Within DFT (r2SCAN), Al2Au2Ba in #139 is found to have a Ba 5d PDOS at EF (states/eV/Ba atom) of 0.79, an Au 5d PDOS at EF (states/eV/Au atom) of 0.11 and an Al 3p PDOS at EF (states/eV/Al atom) of 0.74.

Within DFT (r2SCAN), Pt2CoCr in #123 (remark: metallic, and in good metals electrons carry most of the heat) is found to have an electronic thermal conductivity at 300 K from the Wiedemann–Franz law (PBEsol) of 110 W m-1 K-1, a B/G of 1.77, a longitudinal speed of sound of 4.82 km/s, a shear sound velocity of 2.73 km/s, an average sound velocity of 3.04 km/s, a ΘD of 376 K and a minimum phonon thermal conductivity of 0.99 W m-1 K-1.